DFT results

crystal & system & theory & remark & result \\
\hline
aqueous cleavage of the Ge-Ge bond of GeH3-GeH3 (a cluster model of germanium) by NH2O⁻ & extra explicit H2O: 3, etchant: 1 mol/L, pathway: direct, no adduct & ωB97M-V/SMD//B3LYP-D4 & this method missed its lab check & Gibbs energy change ΔG for forming the prereaction complex from the separated reactants at 25 °C 26.7 kJ/mol; ΔG(INT) relative to isolated reactants (bond cleaved, new group on central atom, T = 25 °C) 71.7 kJ/mol; free energy of the second transition state (Ge–O bond formation and hydrogen transfer) with respect to the isolated reactants at 25 °C 114.1 kJ/mol; ΔG(separated reactants → product complex) at 25 °C 31.1 kJ/mol \\
the aqueous cleavage of the Al-N bond of AlF2(H2O)-NHAl(OH)2(H2O) (a cluster model of AlN) by OH⁻ & 3 further explicit waters, etchant at 1 mol/L, hydrolysis & LC-ωPBE-D3(BJ)/SMD//B3LYP-D4 & this method missed its lab check; includes the metal's uptake of water; the metal may hold too few waters; forms with a further bridge, which can be much lower, were left out & Gibbs energy change ΔG for forming the prereaction complex from the separated reactants at 25 °C -46.5 kJ/mol; activation free energy ΔG‡ for breaking the Al-N bond at 25 °C (referenced to infinitely separated reactants) -4.8 kJ/mol; ΔG(separated reactants → product complex) at 25 °C -85.1 kJ/mol \\